Simulation summary

a-SiO2 surface at a coverage of 4.1 OH/nm², band of the Mo-Cl stretch of Cl bonded to Mo (one mode per cell) at the reacting site after the step O-H* + O-MoCl4* → (O)2MoCl3* + HCl (earlier: MoCl5 binds at O-H and loses Cl as HCl), 1.5 nm² cell by r2SCAN+rVV10 (remark: such values missed their lab check in r2SCAN+rVV10; one small patch, and a learned potential made the glass; the product may have lower forms; less sure, as it couples to atoms that were held) -> harmonic frequency 420 cm^-1, harmonic wavenumber after deuteration (H → D) 419 cm^-1